DFT results

We ran PET-MAD-S 1.6 (machine-learned potential) on Ge4SSeTe2 (R-3m) and found that its elastic tensor component C44 is 52.30 GPa, its isotropic Poisson ratio (VRH) is 0.230, its longitudinal acoustic velocity (polycrystalline average) is 4.282 km/s, its v_t (polycrystal) is 2.535 km/s and its Debye temperature from elastic constants is 290.4 K.

When ordered Hg0.75Zn0.25Se (I-42m) is calculated with DFT-PBEsol, the elastic tensor component C44 is 25.15 GPa, the isotropic Poisson ratio (VRH) is 0.358, the longitudinal acoustic velocity (polycrystalline average) is 3.203 km/s, the v_t (polycrystal) is 1.507 km/s and the Debye temperature from elastic constants is 168.2 K.

When SrLaPt2P2 (P-3m1) is calculated with PET-MAD-S 1.6 (machine-learned potential), the elastic tensor component C44 is 33.66 GPa, the isotropic Poisson ratio (VRH) is 0.300, the longitudinal acoustic velocity (polycrystalline average) is 3.847 km/s, the v_t (polycrystal) is 2.057 km/s and the Debye temperature from elastic constants is 245.1 K.

When SrSbH (R3m) is calculated with PBEsol+D3, the elastic tensor component C44 is 27.09 GPa, the isotropic Poisson ratio (VRH) is 0.270, the longitudinal acoustic velocity (polycrystalline average) is 3.469 km/s, the v_t (polycrystal) is 1.946 km/s and the Debye temperature from elastic constants is 221.5 K.